At the HSE06-D3(BJ)//r2SCAN+rVV10 with a ωB97M-V cluster correction level, the reaction O-Nb(OEt)4* + H2O → O-Nb(OH)(OEt)3* + EtOH (co-reactant's ligand exchange; following O-H* + Nb(OEt)5 → O-Nb(OEt)4* + EtOH; the grafted Nb is bonded to one O and one OH of the surface) on (101) face of α-cristobalite (SiO2) bearing 4.9 single silanols (≡Si–OH) per square nanometre (computational cell spanning 1.63 nm^2) (remark: not checked against measurements) shows an energy of adsorption of the unreacted species (exothermic taken as negative) of -0.79 eV, an overall reaction energy ΔE (isolated reactants → isolated products) of 0.57 eV, a pre-desorption reaction energy E_rxn (vs. separated reactants) of -0.77 eV and an energy change on desorption of the product molecule (adsorbed → gas) of 1.34 eV. At the HSE06-D3(BJ)//r2SCAN+rVV10 with a ωB97M-V cluster correction level, the etch step (*Ge)2(*GeBr)GeBr + H(g) → (*Ge)(*GeBr)GeHBr + *Ge• (H• breaking the Ge-Ge back bond) on bromine-passivated Ge(100)-2×1 surface with one bromine atom on each dimer atom (lateral cell size: 1.28 nm²) (remark: not checked against measurements) shows an adsorption energy of the pre-reaction complex (negative if exothermic) of 0.01 eV and an energy of the product state with respect to the non-interacting reactants of -0.95 eV.